Simulation summary

[DFT-r2SCAN] CrTaO4 in P2/c: formation energy = -2.84 eV per atom
[DFT-r2SCAN] HgMnTe3O12 in P2: formation energy = -1.06 eV per atom